{"compound": "gas-phase reaction SnH3(SiH3) → SnH2 + SiH4", "method": "CCSD(T)//PBE0-D3(BJ)", "remark": "not checked against measurements", "enthalpy of reaction at 298 K [kJ mol⁻¹]": 93.3}
{"compound": "one Pd atom on free-standing monolayer h-BN with a single B vacancy", "system": "where it lands", "method": "r2SCAN+rVV10", "remark": "this method missed its lab check", "d_⊥ from the sheet mid-plane [angstrom]": 1.30}
{"compound": "charge-compensated Al-doped tetragonal ZrO2 (P42/nmc) with Al on 6.25% of cation sites and vacancies on 1.56% of O sites", "system": "clamped to the polar phase's (111) plane at +1% biaxial strain, in its own lowest orientation, one quasi-random Zr30Al2O63 cell", "method": "r2SCAN meta-GGA", "remark": "not checked against measurements; the tetragonal cell is distorted, and is tetragonal only on average", "orientationally averaged ε_∞": 4.92}
{"compound": "amorphous SiO2 with 4.1 OH/nm²", "system": "Mo(C6H6)2 adsorbed on a full inhibitor layer of (dimethylamino)trimethylsilane (bound by SiMe3(NMe2) + H* → SiC3H9* + C2H7N; 2.8 per nm²), 1.45 nm² cell", "method": "r2SCAN+rVV10", "remark": "not checked against measurements; a structure isn't fully relaxed; one patch of a glass that a learned potential made; the slab has a lower form", "molecular adsorption energy, E(surface + molecule) − E(surface) − E(molecule) [eV]": -0.60}
{"compound": "beta-Si3N4", "space_group": "P63/m", "system": "As on N's site, charge +2, on the N site with 3 Si at 1.73 Å, atom: Si with 3 N at 1.69 to 1.70 Å and 1 As at 2.24 Å, 2.2 Å from the defect", "method": "PBEsol ΔSCF on r2SCAN geometries", "remark": "such values missed their lab check; the frozen core may make Si's shifts 10 to 20% too large", "ΔE_B(Si 2p) relative to the perfect crystal [eV]": 0.81}
{"compound": "reaction MoO2Br2(g) + 1/2 chd(g) → Mo(s) + 1/3 C6H6(g) + CO2(g) + 2 HBr(g)", "system": "chd: 1,3-cyclohexadiene", "method": "ωB97M(2) with measured sublimation enthalpies", "remark": "the same calculation in ωB97M-V missed its lab check", "ΔH_r at 298 K [eV]": 0.64}
{"compound": "gaseous HfF(NMe2)", "system": "name: (dimethylamido)fluorohafnium", "method": "PBE0-D3(BJ)//ωB97X-D3(BJ)", "remark": "not checked against measurements", "ionisation energy (vertical) [eV]": 6.57, "AIE [eV]": 6.33, "EA_vert [eV]": 0.37, "adiabatic electron affinity (AEA) [eV]": 0.45, "anion vertical detachment energy [eV]": 0.61}
{"compound": "TiSi2 (titanium disilicide)", "space_group": "#70", "system": "random vacancies on the Si sublattice, 6.2 per 100 lattice sites, or 9% of the Si sites", "method": "DFT (PBEsol)", "typical Ti–Ti nearest-neighbor distance [angstrom]": 3.12, "typical nearest-neighbor distance from Ti to Si [angstrom]": 2.53, "typical Si–Si nearest-neighbor distance [angstrom]": 2.50}
{"compound": "amorphous TiO2 with 4.1 OH/nm²", "system": "bis(cyclopentadienyl)dimethylhafnium adsorbed, 1.46 nm² cell", "method": "transition-state theory on optB88-vdW//r2SCAN+rVV10", "remark": "not checked against measurements; one patch of a glass that a learned potential made", "Arrhenius activation energy of molecular desorption at 250 °C [eV]": 1.13, "150 °C rate constant for desorption as the intact molecule, as log10(k/s⁻¹)": 4.6, "250 °C rate constant for desorption as the intact molecule, as log10(k/s⁻¹)": 7.2, "350 °C rate constant for desorption as the intact molecule, as log10(k/s⁻¹)": 8.9, "450 °C rate constant for desorption as the intact molecule, as log10(k/s⁻¹)": 10.1}
{"compound": "hydrogenated amorphous Si network (H12Si108) in which 10% of the atoms are H", "system": "reaction Si-Si + HF → Si-F + H-Si of one molecule with one Si-Si bond, at one 2.36 Å bond picked as typical, with the attacked Si bonded to 4 Si, and the leaving Si to 4 Si at angles of 88°, 102° and 111° to the bond", "method": "r2SCAN+rVV10", "remark": "a learned potential made the glass; some cells of the glass have a lower form; the highest of 2 saddles", "ZPE correction to the barrier measured from the separated reactants (free gas and empty glass) [eV]": -0.12}
{"compound": "gas-phase P(SiH3)2 fragmentation yielding P(SiH3) and SiH3", "method": "ωB97M-V//ωB97X-D3(BJ)", "remark": "not checked against measurements", "bond dissociation energy (BDE) at 0 K [eV]": 2.96}
{"compound": "ScOsGe", "space_group": "#189", "system": "r2SCAN structure", "method": "PBEsol + Boltzmann transport with a constant relaxation time", "remark": "the same calculation in r2SCAN missed its lab check on Hall coefficients for a constant mean free path; a component's sign depends on the scattering that is assumed; may not be converged; so anisotropic that a polycrystal's value can lie far from the mean; numerically unsure, as it hardly conducts in one direction", "weak-field ordinary Hall coefficient at 295 K with the magnetic field along the a axis [×10⁻¹⁰ m³/C]": 8.66, "low-field ordinary Hall coefficient R_H at 295 K for B ∥ c [×10⁻¹⁰ m³/C]": 46.8, "orientationally averaged weak-field ordinary Hall coefficient at 295 K [×10⁻¹⁰ m³/C]": 21.4}
{"compound": "interstitial O2 molecule in amorphous In-Ga-Zn oxide (In:Ga:Zn = 1:2:1)", "system": "at a site beside a void where it rests at charge 0 as a triplet O2 molecule, with O bonded to no metal, and O bonded to no metal", "method": "HISS", "remark": "a learned potential made the glass; not checked against measurements, and a related check on crystals missed; one site in one model", "effective correlation energy U [eV]": 0.22}
{"compound": "aqueous [In(C10H8N2)(H2O)4]³⁺", "system": "octahedral, singlet, ligand bound by 2 ring N; ligand, in any protonation state: 2,2′-bipyridine", "method": "ωB97M-V/SMD//B3LYP-D4 with no outer waters", "IAO-derived charge on the indium atom [e]": 1.66, "intrinsic atomic orbital charge on the 2,2′-bipyridine ligand [e]": 0.56, "average H2O ligand charge (IAO) [e]": 0.19, "IAO partial charge of the most positively charged hydrogen atom [e]": 0.448}
{"compound": "amorphous In-Ga-Zn oxide (In:Ga:Zn = 1:3:2)", "system": "O atom (neighbours Ga at 1.85 Å (which has 4 O), Ga at 1.99 Å (4 O), Zn at 1.99 Å (4 O), In at 2.37 Å (5 O); 2.45 Å from the defect) at an O vacancy (charge 0; the missing O was bonded to 2 In and 1 Ga; nearest metals In at 1.6 Å, Ga at 1.9 Å, In at 2.0 Å, Ga at 3.2 Å and Ga at 3.2 Å), 1 eV broadening, energy scale calibrated to ZnO's measured peak", "method": "r2SCAN with half a core hole", "remark": "not checked against measurements; a learned potential made the glass", "oxygen K-edge photoabsorption cross section at peak 1 of 2 [Mb]": 1.30, "O K-edge XANES peak height (absolute cross section, 2nd of 2 peaks) [Mb]": 0.48}
{"compound": "NbC (niobium carbide)", "space_group": "#225", "system": "H_i diffusion, no tunneling, under 1 bar of H2, as if the solution stayed dilute and no compound formed", "method": "r2SCAN+rVV10 + harmonic transition-state theory on rescaled r2SCAN geometries and vibrations", "remark": "not checked against measurements; the defect's cell may have distorted, which slightly raises its energy; the barrier differs much at the rougher settings that chose the path", "common logarithm of the permeability coefficient in atoms per metre per second at 100 °C": -13.0, "common logarithm of the permeability coefficient in atoms per metre per second at 400 °C": 1.5, "common logarithm of the permeability coefficient in atoms per metre per second at 800 °C": 8.3}
{"compound": "P42/nmc ZrO2 containing 3.12% uncompensated V_O per O site", "system": "clamped to the polar phase's (111) plane at 0% biaxial strain, in its own lowest orientation, Zr32O62 cell", "method": "DFT-LDA", "remark": "the same calculation in r2SCAN+rVV10 missed its lab check", "average clamped static dielectric constant": 41.5, "zero-frequency out-of-plane permittivity, strain-clamped, with the fourfold axis roughly 55° from the film normal": 42.1, "minimum principal value of the static relative permittivity tensor at fixed strain": 20.4, "ε_2^S (static, ε_1^S ≤ ε_2^S ≤ ε_3^S, principal values)": 48.7, "maximum principal value of the clamped static dielectric tensor (constant strain)": 55.4}
{"compound": "gas-phase reaction AlCl2(NH2) → AlCl2 + NH2", "method": "a collision-limit estimate on ωB97M(2)//PBE0-D3(BJ)", "remark": "not checked against measurements", "upper-limit estimate of log10(k_∞ / s⁻¹) at T = 200 °C": -31.3, "upper-limit estimate of log10(k_∞ / s⁻¹) at T = 300 °C": -22.7, "upper-limit estimate of log10(k_∞ / s⁻¹) at T = 400 °C": -16.7}
{"compound": "antiperovskite Sc3InC", "space_group": "Pm-3m", "system": "r2SCAN structure", "method": "r2SCAN meta-GGA", "remark": "its Fermi surface is small, so slight doping could change this greatly", "⟨v_F⟩ [×10⁵ m/s]": 2.54}
{"compound": "P substituting for W at the coincidence interface of tetragonal WSi2(110) with Si-terminated 3C-SiC(111)", "system": "substituting for W 1.1 Å from the interface plane, one solute atom per 0.71 nm², matched at 4:9 surface cells, rotated by 0.2°, SiC strained by -1.7% and -2.5%", "method": "r2SCAN meta-GGA", "remark": "not checked against measurements; an idealized interface, with no sites tried inside the SiC", "segregation energy relative to a substitutional site in bulk WSi2 (negative = favorable segregation) [eV]": -2.77}
{"compound": "Nb4N3", "space_group": "#139", "system": "Co in an interstitial position", "method": "r2SCAN meta-GGA", "remark": "not checked against measurements", "solution energy of Co relative to bulk Co [eV]": 2.58}
{"compound": "gas-phase dissociative ionization e⁻ + Ni(CO)3(CNMe) → Ni(CO)3⁺ + CNMe + 2 e⁻", "system": "CNMe: methyl isocyanide", "method": "B2GP-PLYP-D3(BJ)//ωB97X-D3(BJ)", "remark": "not checked against measurements; the double hybrid and the other functionals disagree", "thermodynamic threshold (T = 0 K) [eV]": 11.43}
{"compound": "bare Cu(111) slab", "system": "inhibitor layer of 2,2,6,6-tetramethyl-3,5-heptanedione (enol) (bound by Hthd → C11H19O2* + ½ H2), 1.48 nm² cell, 0.7 molecules per nm²", "method": "r2SCAN+rVV10", "van der Waals footprint of the molecules as a fraction of the surface area": 0.37, "widest opening diameter [angstrom]": 7.9, "average elevation of the molecules' outermost atoms above the surface [angstrom]": 5.7}
{"compound": "an isolated pair of neutral Br and Cs atoms", "system": "lowest electronic state found, positive if the Cs end is positive", "method": "scalar-relativistic r2SCAN", "net electric dipole at a pair distance of 0.7 Å [D]": -0.41, "net electric dipole at a pair distance of 0.8 Å [D]": 0.22, "net electric dipole at a pair distance of 0.9 Å [D]": 0.76, "net electric dipole at a pair distance of 1 Å [D]": 0.89, "net electric dipole at a pair distance of 1.1 Å [D]": 0.74, "net electric dipole at a pair distance of 1.2 Å [D]": 0.62}
{"compound": "the reaction Al(CH2CHCH2)(N(CH3)2)* → Al(N(CH3)2)* + CH2CHCH2* on Al/Co-terminated CoAl(110)", "method": "rev-vdW-DF2", "remark": "this method puts whole depositions too far uphill", "Δ_rE for separately adsorbed species [eV]": -0.28}
{"compound": "amorphous multicomponent oxide with In, Ga and Zn cations in a mole ratio of 4:2:3", "system": "O atom (bonded to 3 In and 1 Zn at 1.91 to 2.25 Å), defect-free, quenched sample 6", "method": "HSE06 on r2SCAN geometries", "remark": "such values missed their lab check; a learned potential made the glass", "¹⁷O C_Q [MHz]": 1.99}
{"compound": "amorphous HfO2 with 6.7 OH/nm²", "system": "reaction O-[C6H11]* + HfCp(NMe2)3 → O-Hf(C5H5)(NMe2)2* + [C6H11]NMe2 (HfCp(NMe2)3 = (cyclopentadienyl)tris(dimethylamido)hafnium) at a full inhibitor layer of 3-hexyne (bound by hexyne + H* → C6H11*; 2.5 per nm²), 1.19 nm² cell, gas at 10 Pa", "method": "transition-state theory on HSE06-D3(BJ)//r2SCAN+rVV10", "remark": "not checked against measurements; a higher saddle may lie on the way; an unconfirmed saddle; one patch of a glass that a learned potential made; the separated products may be too high; with estimated vibrations", "log10 of the site-normalised net rate (s⁻¹) at 150 °C, parallel reactions not considered": -29.0, "log10 of the site-normalised net rate (s⁻¹) at 250 °C, parallel reactions not considered": -24.8, "log10 of the site-normalised net rate (s⁻¹) at 350 °C, parallel reactions not considered": -22.0}
{"compound": "bare W(110) versus AlN(0001), with NH2 on three in four of the top Al atoms and NH3 on the rest", "system": "initial uptake of tetrakis(dimethylamido)hafnium after the inhibitor 3-hexyne (100 Pa; a layer with a one-molecule gap in each cell wherever it stays), precursor at 10 Pa", "method": "transition-state theory on r2SCAN+rVV10 (no better than guessing on published processes)", "remark": "this method missed its lab check on sticking probabilities; first steps on ideal surfaces, not a film's selectivity; this approach missed its lab check on selectivity; uptake on W(110) is rough", "decadic logarithm of the uptake rate ratio r(W(110))/r(AlN) at 150 °C": 0.8, "decadic logarithm of the uptake rate ratio r(W(110))/r(AlN) at 250 °C": 0.2, "decadic logarithm of the uptake rate ratio r(W(110))/r(AlN) at 350 °C": -0.2}
{"compound": "H/Si0.5Ge0.5(100)-(2×1) with two H per dimer, one on each atom", "system": "surface Si atom (bonded to Si and 2 Ge, and to O of the adsorbate; level with the adsorbate-free surface's top heavy atom) beside reacted acetylacetone (enol) (turned into C5H9O2 (with H from the slab, on Si)), coverage 0.82 per nm²", "method": "PBEsol ΔSCF on r2SCAN+rVV10 geometries", "remark": "one random arrangement of the alloy; other products may be lower", "Si 2p3/2 binding energy (referenced to the vacuum level of the adsorbate-free surface, calibrated to one measured line) [eV]": 104.83, "ΔBE(Si 2p3/2) vs. the substrate peak [eV]": 0.75}
{"compound": "ordered Ge0.25Si0.75", "space_group": "#115", "system": "P in an interstitial position, an ordered alloy", "method": "G₀W₀@r2SCAN + r2SCAN relaxation energies", "remark": "a lower state may be missing; a charge may not be stable; not converged with the cell's size; not checked against measurements", "ε(+/0) − E_v [eV]": 0.45, "ε(0/-) − E_v [eV]": 0.63}
{"compound": "N_O defect in a-In-Ga-Zn-O with a cation ratio of In:Ga:Zn = 2:1:1", "system": "at an O site originally bonded to In at 2.10 Å, In at 2.17 Å, In at 2.19 Å, In at 2.38 Å, Fermi level at the conduction band minimum, against ½N2 and ½O2", "method": "HSE06 (relaxed in HSE06)", "remark": "a learned potential made the glass; not checked against measurements, and a related check on crystals missed; one site in one model", "E^f (q = 0) [eV]": 4.70, "E^f (q = -1) [eV]": 3.56}
{"compound": "the reaction Co(CH2CHCH2)(CO)* → Co(CO)* + CH2CHCH2* on Si-terminated CoSi2(111)", "method": "rev-vdW-DF2", "Co-C bond length in the transition state (breaking bond) [angstrom]": 3.02, "transition-state imaginary-mode wavenumber with immobile slab atoms, sign dropped [cm^-1]": 69, "Bader charge on the adsorbate in the transition state (net) [e]": -0.76, "ZPE difference between transition state and initial state [eV]": -0.02}